clean Cu(100) vs. amorphous SiO₂ with 4.1 OH/nm², initial uptake of tetrakis(ethylmethylamido)hafnium with no inhibitor, p_precursor = 10 Pa
functional: transition-state theory on optB88-vdW//r²SCAN+rVV10 (no better than guessing on published processes)
remark: r2SCAN+rVV10 missed its lab check on sticking probabilities; first steps on ideal surfaces, not a film's selectivity; one patch of a glass that a learned potential made; the limits are for a further step that takes 1 s or no time; the slab has a lower form; this approach missed its lab check on selectivity; uptake on SiO2 may be too high
log10 uptake-rate ratio, Cu(100) over SiO₂, at 250 °C (lower bound): -2.0
log10 uptake-rate ratio, Cu(100) over SiO₂, at 350 °C (lower bound): -4.3
upper end of the range of log10(rate on Cu(100) / rate on SiO₂) for uptake at 250 °C: 0.0
upper end of the range of log10(rate on Cu(100) / rate on SiO₂) for uptake at 350 °C: -0.5